[DFT-PBEsol] intermetallic Al₈Cu₃Ir (P422) (remark: doubtful: the cell and its end members may not have kept one structure): mixing energy relative to Al₂Cu and Al₂Ir in the I4/mcm structure = -4.032 meV per atom